Calculated properties

Calculations on one Ag adatom on free-standing monolayer 1H-MoS2 with two S vacancies, one per face at the closest possible separation, under 6% biaxial tensile strain (relaxed adsorption geometry) with r2SCAN+rVV10 yield a Bader charge on the Ag atom of -0.03 e, a m_Hirshfeld(Ag) of 0.02 Bohr magnetons, a net spin magnetization of 1 Bohr magnetons and a shortest Ag-Mo distance of 2.79 angstrom.
With r2SCAN, we obtain for silver hopping between interstitial positions in cobalt disilicide (Fm-3m) a Bader charge of Ag in the lowest-energy configuration of -0.82 e, a magnetic moment of Ag in the lowest-energy state of 0.0 Bohr magnetons, a relaxation volume in the lowest-energy state of 14.8 Å³, a shortest Ag-Si distance in the lowest-energy state of 2.50 angstrom and a shortest Ag-Co distance in the lowest-energy state of 2.61 angstrom.
With r2SCAN on r2SCAN+rVV10 geometries, we obtain for a surface Ag atom (bonded to 12 Ag; 2.3 Å below the surface's top heavy atom; one of 16 alike) of bare Ag(111) an initial-state Bader charge of Ag (no core hole) of 0.03 e and a Bader charge on core-ionised Ag, counting the hole's positive charge of 0.47 e.
With r2SCAN, we obtain for substitutional Ag solute on the Ru site at a coherent (10-12) twin boundary in elemental ruthenium (P63/mmc) a q_Bader(Ag), tighter site in the fault plane of -0.16 e, a shortest Ag–neighbor bond length on the tighter site in the fault plane of 2.588 angstrom, a Bader charge of Ag far from the fault of -0.12 e, a shortest bond length of Ag in the bulk-like region away from the fault of 2.697 angstrom and a defect relaxation volume away from the fault, in the bulk-like region of 3.0 Å³.